Computed values

When N substituting for O in CsAlO2 (Fd-3m) (1 in 16) is calculated with DFT (LDA), the net spin magnetisation per cell is 1 μ_B.
We ran r2SCAN+D3(BJ) on As substituting for S in Zr3S2Se4 (P-3m1) (1 in 8) (remark: doubtful) and found that its net spin magnetisation per cell is 0.333 μ_B and its highest spin moment of any atom is 0.064 μ_B.